DFT results

With TASK, we obtain for near-interfacial V_O defect with one N atom added, a-SiO2 on a-InGaZnO4 (d_int = 1.3 Å (in a-InGaZnO4, from interface #1)) (remark: one site in one model; the same calculation in HSE06 missed its lab check) a trap energy ET − EV for the 0/-1 transition, with respect to the a-InGaZnO4 valence band of 1.32 eV.